We ran r²SCAN on ZrNbAs in Pmmn and found that its absorption of a small sphere in water (400 to 700 nm) is 12 μm²/μm³ and its absorption of a small sphere in water (700 to 1350 nm) is 5.1 μm²/μm³.

When intermetallic TaNiAu in Imm2 is calculated with r²SCAN, the absorption of a small sphere in water (400 to 700 nm) is 8.3 μm²/μm³ and the absorption of a small sphere in water (700 to 1350 nm) is 4.8 μm²/μm³.